When MgCdGe2P4 [I-4] (+1.2% biaxial strain in the (001) plane) is calculated with vdW-DF, the hole mass (harmonic mean over directions) is 0.254 m_e.
We ran PBEsol on Mn3Cd3O8 [C2/m] (+1.5% uniaxial strain along [010], other dimensions held) (remark: doubtful) and found that its density of states within about 0.4 eV of the Fermi level is 0.256 states/eV per atom and its spin polarisation near the Fermi level is 13.70 %.
When Lu₃ZrP₄ (lutetium zirconium phosphide) [Pm3̄m, no. 221] is calculated with PBE, the energy of formation is -1.52 eV/atom.
We ran PBEsol on CsInCl4 [R-3m] and found that its hole mass (harmonic mean over directions) is 4.586 m_e.
We ran PET-MAD-S 1.6 (machine-learned potential) on the Cu-Al compound Cu₇Al [R3̄m, no. 166] (biaxial ε∥ = -2.4%, (112̄0) plane) and found that its volume is 11.6 Å³/atom.
We ran PBE on titanium monosilicide [Cmmm, no. 65] (+4.5% (001) biaxial strain, out-of-plane dimension fixed) and found that its lowest optical phonon at the zone centre (negative if imaginary) is 86.31 cm⁻¹.
When Tl₂NiZrTe₄ (thallium nickel zirconium telluride) [I4̄2m, no. 121] is calculated with r2SCAN (remark: doubtful), the volume is 32.3 Å³/atom.
When a 2D form of SnBiSbTe₄ is calculated with PW91, the ionization energy is 5.14 eV.
When Al₂NCl [P3m1, no. 156] (under an applied pressure of 8 GPa) is calculated with rVV10, the lattice constant a is 3.103 Å, the lattice constant c is 29.97 Å, the density is 2.749 g/cm³, the mean distance to the nearest neighbour is 2.149 Å, the shortest distance from Cl to its first shell of neighbours is 2.489 Å and the longest distance from Cl to its first shell of neighbours is 2.528 Å.
When Cd₃ZnSe₄ (cadmium zinc selenide) [P3m1, no. 156] (ε_[112̄0] = +4.5%, uniaxial) is calculated with SCAN, the hole mass (harmonic mean over directions) is 0.271 m_e.
We ran GFN1-xTB (tight binding) on Ge₂Si [Cmcm, no. 63] and found that its volume is 23.5 Å³/atom.
When Sc₃Al₂N₅ (scandium aluminum nitride) [C2/m, no. 12] (ε_[100] = -0.75%, uniaxial) is calculated with PBEsol, the lattice constant a is 9.998 Å, the lattice constant b is 3.049 Å, the lattice constant c is 7.484 Å, the density is 4.286 g/cm³, the mean distance to the nearest neighbour is 2.110 Å and the shortest distance from Al to its first shell of neighbours is 2.079 Å.
We ran PBE on CuPt-ordered AlGaAs₂ and found that its density is 4.329 g/cm³ and its mean distance to the nearest neighbour is 2.484 Å.
We ran PBEsol on a 2D form of niobium(IV) sulfide (remark: without LO-TO splitting) and found that its top optical phonon is 389 cm-1.
When In6P4SbAs [Cm] is calculated with MACE-MPA-0+D3(BJ) (machine-learned potential), the bulk modulus is 65 GPa.
When TaTiN₂ (tantalum titanium nitride) [Cm, no. 8] (ordering with Imm2 symmetry, 62% of pairs unlike) is calculated with r2SCAN, the density of states within about 0.4 eV of the Fermi level is 0.566 states/eV per atom.